Calculated properties

With GGA-PBE, we obtain for an YTaO4(100) slab in I-4m2 (6.0 Å thick film) a mean nearest-neighbor separation of 1.984 Å, a slab thickness between the outermost nuclei of 5.348 Å and a minimum distance between any two atoms of 1.848 Å.
With PET-OMat-S (machine-learned potential), we obtain for a MnP-type CrP(001) slab (11.8 Å thick film) a surface energy γ of 2.07 J m-2.